{"formula": "Ge adsorbed on free-standing single-layer h-BN", "xc": "HSE06", "remark": "not checked against measurements", "formation energy when neutral (from diamond-structure Ge) [eV]": 3.37}
{"formula": "WSe2 (2H, freestanding monolayer, 2% biaxial compression) with P in place of one Se atom", "xc": "HSE06", "remark": "depends on the cell's size; not checked against measurements", "formation energy when neutral (from black P and solid Se) [eV]": 1.59}
{"formula": "Nb-for-Sn substitution in a freestanding 1T-phase SnS2 monolayer", "xc": "rev-vdW-DF2", "remark": "not checked against measurements", "E_form (neutral, ref. bcc Nb and α-Sn) [eV]": -1.17}